At the PBEsol with a finer k-mesh on r2SCAN+rVV10 geometries level, a shorted capacitor of polar (Pca21) Hf0.5Zr0.5O2 (001) between N-ended TiN(111) electrodes (8 cation planes thick, ordered alloy, rock-salt TiN strained to fit the film, abrupt single-domain model, polarization counted from cubic fluorite, with 1/2 O added and 1/2 H added for each outermost cation at its top interface) (remark: not checked against measurements; an electrode reconstructed) shows an energy difference between polarization states (up minus down) of 0.34 J m-2.